Formula	Symmetry	experiment	Functional	B$_0$ [GPa]
rhombohedral NbLiO$_3$	#161	bulk modulus 112 GPa	PBEsol	116
rock-salt NaI	-	bulk modulus 15.1 GPa (piston volume)	PBEsol	18
C14 SrMg2	P63/mmc	-	PBEsol	27
Ir	-	bulk modulus 355 GPa (fcc)	PBEsol	389
InScN$_2$	#156	-	MACE-MPA-0 (machine-learned potential)	110
beta-BiKS$_2$	-	-	PBEsol	42
In2GaAlN4	P-42m	-	PBEsol	162
AlBAs$_2$	#156	-	PBEsol	91